Ba4Cu8TeSe7 (Pm)
functional: PBEsol
formation energy per atom: -0.87 eV atom⁻¹

ScPtAu (I4mm), neutral Au-on-Sc antisite, 27-atom cell
functional: r2SCAN
mean outward displacement of first-shell atoms from the defect site: 0.044 Å
maximum atomic displacement in the host lattice: 0.117 Å

FeGaAl (I4mm), (110) surface, 10.7 Å film
functional: r2SCAN
surface formation energy: 1.28 J m⁻²

CoPtNi2 (P4mm)
functional: HSE06
net magnetization: 1.00 μ_B/atom